First-principles data

crystal	system	functional	remark	energy (enthalpy) with respect to AbC AcB stacking [meV per unit cell]	vertical distance between the nearest atomic planes of adjacent layers [Å]
midpoint configuration between AbC AcB and AbC BaC in antiparallel-stacked bilayer PtSe₂	under a vertical pressure of 1 GPa, sites lettered from the bottom, anions in capitals	DFT-LDA	not checked against measurements	47.16	2.692